When SiMe3(NEt2) adsorbed on amorphous SiO2 with 4.1 OH per nm² (molecularly adsorbed at 0.69 per nm²) is calculated with r²SCAN+rVV10 (remark: this method missed its lab check; one small patch, and a learned potential made the glass; the surface is metastable, as it has a lower form; at best metastable, as a reacted form is lower in r2SCAN+rVV10), the adsorption energy (negative if bound) is -1.06 eV.
When RuCp2 adsorbed on Si(100)-(2×1), with one H on each dimer atom (molecularly adsorbed at 0.85 per nm²) is calculated with ωB97M-V//r²SCAN+rVV10 (remark: not checked against measurements), the adsorption energy (negative if bound) is -0.64 eV.
We ran RPBE//rev-vdW-DF2 on HI adsorbed on Ru(0001) precovered with 7.9 Cl per nm² (1.02 nm² cell) (remark: the same calculation in rev-vdW-DF2 missed its lab check on clean surfaces; an adsorbed state may be short-lived) and found that its adsorption energy E$_{ads}$ (negative = bound) is 0.10 eV.
When MoO2Cl2 adsorbed on Mo(321) is calculated with optB88-vdW//rev-vdW-DF2 (remark: the same calculation in rev-vdW-DF2 missed its lab check; some starts fell apart, so it may be short-lived), the adsorption energy E$_{ads}$ (negative = bound) is -6.09 eV and the formation energy ΔE$_{f}$ with respect to solid molybdenum and gaseous HCl, H$_{2}$O and H$_{2}$ is -6.94 eV.